Calculated properties

DFT-r2SCAN gives WNb2Pt (Amm2) (on the lattice of WMo2Pt) (remark: doubtful: a control may not isolate what it is meant to, or may not be quite as described) a density of states N(E) averaged over approximately E_F ± 0.2 eV of 0.804 states/eV per atom.

DFT-r2SCAN predicts that CdMg₅SSe₅ (P3m1) has a Hill shear modulus of 17.43 GPa, a Young's modulus E in the Hill approximation of 47.04 GPa, an elastic stiffness constant C11 of 77.19 GPa, an elastic stiffness constant C12 of 43.42 GPa and an elastic stiffness constant C13 of 36.52 GPa.

PET-OMat-S (machine-learned potential) predicts that Cs₃RbOI₂ (Immm) (ε_biax = +1% in the (001) plane) has an E_strained − E_unstrained of 0.602 meV per atom and a direction-averaged in-plane stress σ_ip (positive for tension) of 0.199 GPa.

DFT-HSE06 predicts that HfSn₂PtS₈ (P3m1) (ε_biax = +3.6% in the (0001) plane) has a strong optical absorption onset E_onset at 10 μm⁻¹ of 2.381 eV, an optical reflectivity at a wavelength of 589 nm of 31.17 %, a real part of the complex refractive index at 589 nm of 3.468, an extinction coefficient κ (λ = 589 nm) of 0.436, a real part of the complex refractive index at 193 nm of 2.448 and an extinction coefficient κ (λ = 193 nm) of 1.848.

MGGAC gives MnAu₆Ag₂ (C2/m) (+2.4% (100) biaxial strain, out-of-plane dimension fixed) a calculated VBM–CBM gap of 0.00 eV.

SCAN+rVV10 gives Rb₃NbO₄ (I-42m) (+4.5% (100) biaxial strain, out-of-plane dimension fixed) (remark: doubtful) a harmonic mean of the directional hole effective masses of 5.057 m₀.

DFT-PBEsol predicts that VReFe4 (F-43m) has a density of states N(E) averaged over approximately E_F ± 0.2 eV of 1.324 states/eV per atom, a degree of spin polarisation around E_F of 22.88 %, a Hill shear modulus of 139.6 GPa, a Young's modulus E in the Hill approximation of 359.5 GPa, an elastic stiffness constant C11 of 448.9 GPa and an elastic stiffness constant C12 of 199.4 GPa.

DFT-r2SCAN gives Ir3InB (R-3m) a density of states N(E) averaged over approximately E_F ± 0.2 eV of 0.555 states/eV per atom.

HSE06+BSE predicts that SrH₂S₂ (P-3m1) has a lowest direct exciton binding energy of 1.093 eV, a first bright exciton energy E_X of 4.411 eV and a real part of the complex refractive index at 589 nm with excitonic effects of 1.992.

DFT-r2SCAN predicts that CsHgTlCl6 (P312) has a volume per atom of 35.4 Å³ per atom.

DFT-HSE06 predicts that Au4CuBi4 (I-42m) (at 6 GPa) has a volume per atom of 22.6 Å³ per atom.

As measured, HgSe (F-43m) has a band gap of 0.0 eV (zero-gap material). SCAN0 predicts that zinc-blende mercury selenide has a calculated VBM–CBM gap of 0.45 eV.

DFT-HSE06 gives Ba₂PdS (Fd-3m) a ΔE_f of -1.39 eV/atom.

DFT (LDA) predicts that Al₅GaAs₅Se (P1) (lattice parameters set to ScAl₅As₅Se values) has a calculated VBM–CBM gap of 0.00 eV.

PET-MAD-S 1.6+D3(BJ) (machine-learned potential) gives HfCl4 (P2/c) (+2% biaxial strain in the (001) plane, other dimensions held) an E_strained − E_unstrained of 1.377 meV per atom and a direction-averaged in-plane stress σ_ip (positive for tension) of 0.366 GPa.

MACE-MPA-0+D3(BJ) (machine-learned potential) predicts that Bi₂LaAlO₆ (R3) has a ΔE_f of -2.35 eV/atom.

DFT-r2SCAN gives Mg4Sn2STe5 (P3m1) a calculated VBM–CBM gap of 0.16 eV.

RPA@r2SCAN predicts that CN (P-6m2) has a ΔE relative to Pnnm of 2979 meV per atom.

DFT-PBEsol gives Co₄PtNi₄ (I4/mmm) a density of states N(E) averaged over approximately E_F ± 0.2 eV of 0.959 states/eV per atom, a degree of spin polarisation around E_F of -62.01 % and a max. atomic spin moment m_s of 1.679 μ_B.

DFT-PBEsol gives FeSc2Si2 (Immm) a Debye temperature derived from elastic moduli of 595.8 K.

vdW-DF-cx gives MgZn5O6 (C222) a calculated smallest direct gap of 1.220 eV.

DFT-r2SCAN predicts that Sc₂Te₃ (scandium(III) telluride) (R-3c) has a ΔE_f of -1.42 eV/atom.

mBJ gives ordered AlP₀.₅As₀.₅ (Pmn2₁) (+1.2% [010] uniaxial strain) a harmonic mean of the directional hole effective masses of 0.451 m₀.

optB86b-vdW gives C₆H₃I₃ (P2₁2₁2₁) (6 GPa) a harmonic mean of the directional hole effective masses of 1.027 m₀.

DFT (LDA) gives Sc2Ni9Ga (P4/mmm) (+2.4% biaxial strain in the (001) plane) a density of states N(E) averaged over approximately E_F ± 0.4 eV of 1.044 states/eV per atom, a max. atomic spin moment m_s of 0.000 μ_B, an E_strained − E_unstrained of 6.815 meV per atom and a direction-averaged in-plane stress σ_ip (positive for tension) of 3.862 GPa.

As measured, ZnSe (F-43m) has a band gap of 2.7 eV (p-type). WC gives ZnSe (I4/m) a calculated VBM–CBM gap of 1.42 eV.

DFT-r2SCAN gives Ce₂S₂Te (P-3m1) (lattice parameters set to Lu₂S₂Te values) a max. atomic spin moment m_s of 0.933 μ_B.

DFT-HSE06 gives BeCuGaSe₃ (Cc) (+1% (001) biaxial strain, out-of-plane dimension fixed) a calculated VBM–CBM gap of 2.04 eV.

SevenNet-0 (machine-learned potential) gives Ca₂CdZnSe₄ (Amm2) a volume per atom of 31.0 Å³ per atom.

DFT-r2SCAN gives delafossite PdCoO₂ (R-3m) (-1% [0001] uniaxial strain) a volume per atom of 10.2 Å³ per atom.

PET-OMat-S (machine-learned potential) predicts that CePt (Cmcm) (+1.2% uniaxial strain along [100]) has an E_strained − E_unstrained of 0.581 meV per atom and an axial stress under uniaxial loading (tensile positive) of 0.647 GPa.

r2SCAN+D3(BJ) predicts that C₇H₃F₂As (P2₁/m) (2 GPa) (remark: doubtful: the cell isn't fully relaxed) has a CBM effective mass of 2.06 m₀.